Calculated properties

- BiInSe2 [Cm]: PBEsol bulk modulus 35 GPa
- GaHf2N [R-3m]: PET-MAD-S 1.6 (machine-learned potential) bulk modulus 145 GPa
- PtRuP [F-43m]: PET-MAD-S 1.6 (machine-learned potential) longitudinal speed of sound in a polycrystal 5.404 km/s, transverse speed of sound in a polycrystal 2.730 km/s, elastic Debye temperature 373.5 K
- Tl2Li3Br5 [C2/m], neutral bromine monovacancy (V_Br) (site 3 of 3), 30-atom cell: r2SCAN net spin moment of the cell 1 μB, largest spin moment on one atom 0.164 μB
- Sr5N2S2 [C2/m], (100) surface, 11.3 Å film: HISS calculated band gap 2.09 eV
- SiO2 [P6322], Re substituting for Si, 8.33% Re: PBEsol net spin moment of the cell 1 μB
- LuLi3Br6 [C2], neutral oxygen in an interstitial position (O_i), 50-atom cell: HISS calculated widest gap near the Fermi level 4.952 eV, calculated gap between filled and empty levels 4.952 eV
- Ti3Cu3O [Fd-3m], Cl substituting for O, 1 in 4: PBEsol density of states within about 0.4 eV of the Fermi level 0.899 states/eV per atom
- PbGeAs4Te8 [Cm]: r2SCAN+rVV10 density 6.432 g/cm³, mean distance to the nearest neighbour 2.775 Å, lattice constant a 27.87 Å, lattice constant b 4.128 Å, lattice constant c 7.202 Å, β of the conventional cell 94.37 °
- Hg5S2Te3 [I-4m2]: N12 calculated gap between filled and empty levels 0.000 eV
- fergusonite NbCeO4: HSE06 magnetic moment 0.17 μB per atom
- NiZnMg2O4 [Pm]: HSE06 volume 11.8 Å³ per atom
- Zn2HgTe3 [Cc], (010) face, 19.8 Å film: HSEsol calculated band gap 1.59 eV
- Sn3In3Ag2 [C222]: AM05 (remark: doubtful: it includes the strain energy of another functional's geometry) formation energy 0.06 eV per atom
- Sr2GeO4 [Fddd], (010) face, 13.0 Å film: r2SCAN ionization energy 5.44 eV
- RuMo4Ti3N8 [Cm], neutral nitrogen monovacancy (V_N) (site 6 of 8), 32-atom cell: HSE06 density of states within about 0.4 eV of the Fermi level 0.236 states/eV per atom
- BiNiLa [P63/mmc]: r2SCAN+rVV10 density of states within about 0.4 eV of the Fermi level 0.474 states/eV per atom
- In2ZnLaMg [I-4m2], silicon atom occupying an indium lattice site (Si_In), 1 in 10: PET-MAD-S 1.6 (machine-learned potential) substitution energy -0.17 eV
- SnGaCu2La [P4/nmm]: r2SCAN lattice constant a 4.401 Å, lattice constant c 10.25 Å
- AgPd3 [P63/mmc]: r2SCAN density of states within about 0.2 eV of the Fermi level 1.135 states/eV per atom
- In3Rh2Ti3 [P-62m], neutral antisite rhodium on the titanium sublattice (Rh_Ti), 24-atom cell: r2SCAN density of states within about 0.4 eV of the Fermi level 0.648 states/eV per atom
- ordered GaSb0.25As0.75 [Cm]: HSE06 (remark: doubtful: it includes the strain energy of another functional's geometry) energy of mixing from GaAs and GaSb in the P63mc structure 28.29 meV/atom
- CrFe2Ni5 [I4/mmm]: PBEsol (remark: doubtful) density of states within about 0.4 eV of the Fermi level 0.986 states/eV per atom, spin polarisation near the Fermi level -54.79 %, shear modulus (Hill average) 110.5 GPa, Young's modulus (Hill average) 282.6 GPa, elastic constant C11 378.3 GPa, elastic constant C12 77.36 GPa
- IrBaCsH6 [F-43m], (110) face, 5.8 Å film: rSCAN (remark: doubtful: it includes the strain energy of another functional's geometry) surface energy 0.19 J/m²